Simulation summary

formula & symmetry & system & functional & remark & result \\
\hline
NaCl-type YS & - & - & SOGGA11 & - & DOS within ~0.2 eV of E_F 0.444 states/eV per atom; average band velocity magnitude at E_F 8.940 10⁵ m/s \\
titanium platinum telluride TiPtTe₄ & P2/m & - & rev-vdW-DF2 & - & DOS within ~0.2 eV of E_F 0.647 states/eV per atom \\
FeV₂TeS₅ & Cm & lattice parameters set to FeNb₂TeS₅ values & rVV10 & - & DOS within ~0.2 eV of E_F 0.597 states/eV per atom; spin polarization near the Fermi level -65.57 %; max. atomic spin moment m_s 2.328 μB \\
Zr3Cu & Pm-3m & - & optB88-vdW & - & DOS within ~0.2 eV of E_F 1.248 states/eV per atom; average band velocity magnitude at E_F 2.940 10⁵ m/s \\
Ti3Co2RuSi3 & Amm2 & - & WC & doubtful: the average over energy may be far from the value at the Fermi level itself, and can even change the other way & DOS within ~0.2 eV of E_F 0.611 states/eV per atom \\
HfAlS2 & R-3m & - & MS1 & - & DOS within ~0.2 eV of E_F 0.403 states/eV per atom \\
delta-WC & - & uniaxial strain ε = -2.4% along [1-100] & LDA & - & DOS within ~0.2 eV of E_F 0.142 states/eV per atom; strain energy E_s 11.44 meV/atom; uniaxial tensile stress (negative in compression) -15.80 GPa \\
Fe-Ni-Ag compound FeNi₃Ag & Cmcm & - & vdW-DF & - & DOS within ~0.2 eV of E_F 0.808 states/eV per atom; spin polarization near the Fermi level -63.66 %; max. atomic spin moment m_s 2.948 μB \\